Calculated properties

Cu2RuY4Zn (space group R-3m), (11-20) surface plane, 7.3 Å thin film
functional: r2SCAN
N(E) within ~0.2 eV of E_F: 0.746 states/eV per atom

HfPtS2Se2 (space group P-3m1), neutral Hf-on-Pt antisite defect, periodic cell with 24 atoms
functional: rev-vdW-DF2
calculated max. energy gap near E_F: 0.216 eV
calculated gap between the highest occupied and lowest unoccupied levels: 0.216 eV